| formula | space group | method | result |
|---|---|---|---|
| ordered Sr₀.₂₅Ca₀.₇₅Se | Cmmm, No. 65 | r2SCAN+rVV10 | calculated band gap 2.47 eV |
| In₂Y₃RbSe₆ | P1̄, No. 2 | DD-r2SCANH with spin-orbit coupling | DD-r2SCANH minimum direct gap minus fundamental gap 0.40 eV |
| SrNiSi2O6 | C2/c | r2SCAN+U | magnetic moment per atom 0.00 μB per atom |
| Mg₂Bi₂Sr₆Te₅ | R3̄m, No. 166 | r2SCAN+rVV10 | calculated band gap 1.27 eV |